{"compound": "Nb2WMoS8", "space_group": "Pmm2", "system": "Se substituting for S (next to 1 Nb and 2 W), 1 in 16", "method": "LDA", "density of states within about 0.4 eV of the Fermi level [states/eV per atom]": 0.432}
{"compound": "Ge2 Pd3 Pt1 Si2", "space_group": "Pm", "method": "PBE", "density of states within about 0.4 eV of the Fermi level [states/eV per atom]": 0.269}
{"compound": "Zr2MoRh3", "space_group": "R-3m", "system": "neutral Zr vacancy, 24-atom cell", "method": "LDA", "remark": "doubtful: the average over energy may be far from the value at the Fermi level itself, and can even change the other way", "density of states within about 0.4 eV of the Fermi level [states/eV per atom]": 0.876}
{"compound": "Al1 Re2", "space_group": "I4/mmm", "method": "LDA", "density of states within about 0.4 eV of the Fermi level [states/eV per atom]": 0.431}
{"compound": "ordered W0.75Mo0.25Ge0.25Si1.75", "space_group": "Pmm2", "system": "neutral missing Si atom (v_Si) (site 4 of 5), supercell size: 24 atoms", "method": "LAK", "density of states within about 0.4 eV of the Fermi level [states/eV per atom]": 0.319}
{"compound": "FeSiAs", "space_group": "F-43m", "system": "neutral As-on-Si antisite, 24-atom cell", "method": "PBEsol", "density of states within about 0.4 eV of the Fermi level [states/eV per atom]": 0.636}
{"compound": "La5Pb3", "space_group": "P63/mcm", "system": "Cd substituting for Pb, 8.33% Cd", "method": "PBE", "density of states within about 0.4 eV of the Fermi level [states/eV per atom]": 1.180}
{"compound": "C3 Ge1 Si8", "space_group": "P3m1", "method": "PBE+D3(BJ)", "density of states within about 0.4 eV of the Fermi level [states/eV per atom]": 0.205}
{"compound": "C1 Si3", "space_group": "P-4m2", "method": "PBEsol", "density of states within about 0.4 eV of the Fermi level [states/eV per atom]": 0.134}
{"compound": "Se1 Ta1 Te1", "space_group": "R3m", "method": "LDA", "remark": "doubtful", "density of states within about 0.4 eV of the Fermi level [states/eV per atom]": 0.687}
{"compound": "C1 Ge7", "space_group": "P3m1", "system": "neutral missing Ge atom (v_Ge) (site 7 of 7), supercell size: 32 atoms", "method": "GFN1-xTB (tight binding)", "density of states within about 0.4 eV of the Fermi level [states/eV per atom]": 0.250}
{"compound": "ordered Hf0.5Ti0.5N", "space_group": "P-6m2", "system": "neutral B interstitial (B_i), supercell size: 36 atoms", "method": "PBEsol", "density of states within about 0.4 eV of the Fermi level [states/eV per atom]": 0.308}
{"compound": "Li2F", "space_group": "P-3m1", "method": "PBE+D3(BJ)", "density of states within about 0.4 eV of the Fermi level [states/eV per atom]": 0.129}
{"compound": "Al11 La3", "space_group": "C2/m", "method": "PBEsol", "density of states within about 0.4 eV of the Fermi level [states/eV per atom]": 0.377}
{"compound": "Mo2 Re1 S8 W1", "space_group": "Pmm2", "system": "neutral missing Mo atom (v_Mo) (site 1 of 2), supercell size: 24 atoms", "method": "LDA", "remark": "doubtful", "density of states within about 0.4 eV of the Fermi level [states/eV per atom]": 0.563}
{"compound": "HfNbTa4Si12", "space_group": "I222", "method": "WC", "density of states within about 0.4 eV of the Fermi level [states/eV per atom]": 0.283}